Computed values

crystal  space group  functional  net magnetization [μB/atom]
Sc2TeSe2  Immm  r2SCANh  0.00
Zn4B6O13  I-43m  HSE06 hybrid DFT  0.00
Ba23YBiTh7S56  Cm  r2SCAN+rVV10  0.00
Pt2Nb4N3  P-3m1  r2SCAN meta-GGA  0.00